| Compound | Symmetry | Case | Functional | Remark | Result |
|---|---|---|---|---|---|
| wurtzite AlN | P63mc | B on Al's site next to Ge on Al's site, charge 0, spin 1/2, about C1 symmetry, nucleus: B with 4 N at 1.58 to 1.69 Å, part of the defect, 3.14 Å from the atom with the most spin | r2SCAN on HSE06 geometries | this charge is never the stable one | quadrupole coupling eQVzz/h of ¹¹B -0.44 MHz; net spin on the atom (in its Voronoi cell) 0.023 electrons |
| h-BN | P63/mmc | Be on B's site next to C on B's site, at the measured lattice, charge -1, spin 1/2, about Cs symmetry, nucleus: B with 3 N at 1.40 to 1.48 Å, 2.54 Å from the atom with the most spin | HSE06 hybrid DFT | - | quadrupole coupling eQVzz/h of ¹¹B 3.37 MHz; field-gradient asymmetry η 0.35; net spin on the atom (in its Voronoi cell) 0.039 electrons; net s spin on the atom (in its PAW sphere) 0.002 electrons; net p spin on the atom (in its PAW sphere) 0.020 electrons |